Simulation summary

Compound	Space group	Case	Functional	Result	measured
VAgBaNaSe₄	#82	-	GGA-PBEsol	lowest zone-center optical phonon frequency (negative if imaginary) 35.15 1/cm	-
In₂CaSe₄	#97	-	PET-OMAD-S (machine-learned potential)	lowest zone-center optical phonon frequency (negative if imaginary) 32.75 1/cm	-
MgHgS2	R-3m	-0.5% biaxial strain in the (0001) plane	r²SCAN	lowest zone-center optical phonon frequency (negative if imaginary) 83.68 1/cm; mean high-frequency relative permittivity 5.403; long-wavelength refractive index n∞ averaged over polarisation directions 2.324; optical birefringence (extraordinary minus ordinary) 0.826	-
Ag₃AuLa₂	#25	at 2 GPa	HSE	lowest zone-center optical phonon frequency (negative if imaginary) 52.93 1/cm	-
WC-type zirconium monosulfide	#187	-2% biaxial strain in the (10-10) plane	PET-OMAD-S (machine-learned potential)	lowest zone-center optical phonon frequency (negative if imaginary) 342.7 1/cm	-
Ga3Al5As4Sb4	R3m	-	PET-OMAD-S (machine-learned potential)	lowest zone-center optical phonon frequency (negative if imaginary) 25.99 1/cm; directionally averaged lattice thermal conductivity κL at 300 K 15.96 W/mK; lattice contribution to the thermal conductivity normal to the c axis at 300 K 18.54 W/mK; phonon thermal conductivity along the c-axis at 300 K 10.81 W/mK; isotropic average of the lattice thermal conductivity tensor at 300 K in the absence of isotopic disorder 16.14 W/mK	-
CdScS2	R-3m	-	r²SCAN	lowest zone-center optical phonon frequency (negative if imaginary) 62.73 1/cm	-
tin disulfide (SnS₂)	#227	+3.6% shear strain between [001] and [110]	GGA-PBEsol	lowest zone-center optical phonon frequency (negative if imaginary) 55.33 1/cm	-
SnKFI₂	#11	+1.5% biaxial strain in the (001) plane	rVV10	lowest zone-center optical phonon frequency (negative if imaginary) 32.56 1/cm	-
Ta₄W₃Nb₂	#164	on the lattice of Nb2W3Mo4	GGA-PBEsol	lowest zone-center optical phonon frequency (negative if imaginary) 99.48 1/cm	-
Ti4AlSn	C2/m	-	GGA-PBEsol	lowest zone-center optical phonon frequency (negative if imaginary) 119.7 1/cm; electron-phonon mass enhancement parameter λ 0.254; electron mean free path λ (300 K) 5.463 nm	-
hexagonal cadmium telluride	-	-	bond-order (force field)	lowest zone-center optical phonon frequency (negative if imaginary) 46.51 1/cm	-
Fe3Al	Fm-3m	+2% biaxial strain in the (001) plane, other dimensions held	r²SCAN	lowest zone-center optical phonon frequency (negative if imaginary) 155.4 1/cm	-
monocalcium aluminate (CaAl₂O₄)	#227	-	GGA-PBEsol	lowest zone-center optical phonon frequency (negative if imaginary) 229.4 1/cm; mean high-frequency relative permittivity 3.389; long-wavelength refractive index n∞ averaged over polarisation directions 1.841; optical birefringence (extraordinary minus ordinary) 0.000	CaAl2O4 (P21/c): refractive index 1.643 (at 589 nm), size of the birefringence 0.02 (single crystal, at 589 nm)
ScAuSe2	P-3m1	-	GGA-PBEsol	lowest zone-center optical phonon frequency (negative if imaginary) 31.10 1/cm	-
Ti₃S₃Se₂Te	#146	at 0.5 GPa	r²SCAN+D3(BJ)	lowest zone-center optical phonon frequency (negative if imaginary) 103.8 1/cm	-
ScSeF	#12	on the lattice of InSeF	SevenNet-l3i5+D3(BJ) (machine-learned potential)	lowest zone-center optical phonon frequency (negative if imaginary) 56.51 1/cm	-
GaRbH₄	#216	-0.5% biaxial strain in the (111) plane	r²SCAN	lowest zone-center optical phonon frequency (negative if imaginary) 14.48 1/cm; mean high-frequency relative permittivity 2.527; long-wavelength refractive index n∞ averaged over polarisation directions 1.589; optical birefringence (extraordinary minus ordinary) 0.000	-
RuAsSe	#14	on the lattice of FeAsSe	r²SCAN	lowest zone-center optical phonon frequency (negative if imaginary) 126.0 1/cm	-
Al₂CaTe₄	#66	-	GGA-PBEsol	lowest zone-center optical phonon frequency (negative if imaginary) 33.92 1/cm; directionally averaged lattice thermal conductivity κL at 300 K 1.371 W/mK; isotropic average of the lattice thermal conductivity tensor at 300 K in the absence of isotopic disorder 1.382 W/mK	-
Ge₃Si₁₁	#160	+2.4% uniaxial strain along [1-100]	PET-OMat-S (machine-learned potential)	lowest zone-center optical phonon frequency (negative if imaginary) 53.16 1/cm	-
PbSi₂CGe₂	#156	-	r²SCAN	lowest zone-center optical phonon frequency (negative if imaginary) 59.81 1/cm	-
rhombohedral bismuth ferrite	-	-1.5% uniaxial strain along [0001]	GGA-PBEsol	lowest zone-center optical phonon frequency (negative if imaginary) 91.45 1/cm	-
PdNiLaAs₂	#119	+1.5% biaxial strain in the (110) plane	MACE-MPA-0 (machine-learned potential)	lowest zone-center optical phonon frequency (negative if imaginary) -40.10 1/cm	-
NbW₄Ta	#164	-	GGA-PBEsol	lowest zone-center optical phonon frequency (negative if imaginary) 147.1 1/cm; phonon-limited in-plane resistivity ρab at 300 K 3.730 μΩ·cm; ρc (phonon-limited, 300 K) 3.912 μΩ·cm; electron-phonon mass enhancement parameter λ 0.195; electron mean free path λ (300 K) 23.45 nm	-
NiCo₂Ge₃	#12	-	PET-OMat-S (machine-learned potential)	lowest zone-center optical phonon frequency (negative if imaginary) 107.2 1/cm	-
Sn₃Pb₃S₄Se₂	#156	+2% uniaxial strain along [0001]	N12	lowest zone-center optical phonon frequency (negative if imaginary) 21.19 1/cm	-
orthorhombic silicon disulfide	-	-1.5% uniaxial strain along [100]	rVV10	lowest zone-center optical phonon frequency (negative if imaginary) 85.53 1/cm	-
AgCu₂Mo	#123	-	MACE-MPA-0 (machine-learned potential)	lowest zone-center optical phonon frequency (negative if imaginary) 82.41 1/cm	-
GdTaO4	P2/c	-1% biaxial strain in the (001) plane	GGA-PBEsol	lowest zone-center optical phonon frequency (negative if imaginary) 108.8 1/cm	-
GaLi₃	#225	-	r²SCAN	lowest zone-center optical phonon frequency (negative if imaginary) 204.2 1/cm	-
NbV2B6	P6/mmm	-	GGA-PBEsol	lowest zone-center optical phonon frequency (negative if imaginary) 248.4 1/cm; phonon-limited in-plane resistivity ρab at 300 K 12.71 μΩ·cm; ρc (phonon-limited, 300 K) 8.490 μΩ·cm; electron-phonon mass enhancement parameter λ 0.406; electron mean free path λ (300 K) 7.424 nm	-